First-principles data

We ran LDA on r2SCAN+rVV10 geometries on a free-standing HfO$_2$ slab (parent phase: polar orthorhombic Pca21, orientation: (100), cation layers: 6) (polar c axis, 1×2 surface cell (51 Å²), unpassivated, 2 Dy_Hf + 1 V_O per cell, Dy in the subsurface (second) cation layer) (remark: not checked against measurements) and found that its dopant solution energy per Dy atom, bixbyite Dy$_2$O$_3$ consumed and monoclinic HfO$_2$ released is 0.205 eV per Dy and its change in vacuum-level offset upon doping (face nearer the dopants minus far face) is -0.07 eV. When a free-standing ZrO$_2$ slab (parent phase: polar orthorhombic Pca21, orientation: (001), cation layers: 6) (polar axis [001], 1×2 slab with 2 OH⁻ added to the positively poled face and 2 H⁺ to the negatively poled face, 2 Zr replaced by Dy and 1 O removed per 53 Å² cell, Dy in the outermost cation layer of the positively poled face) is calculated with r2SCAN on r2SCAN+rVV10 geometries (remark: not checked against measurements; includes a lasting rearrangement of the host), the dopant solution energy per Dy atom, bixbyite Dy$_2$O$_3$ consumed and monoclinic ZrO$_2$ released is -0.216 eV per Dy.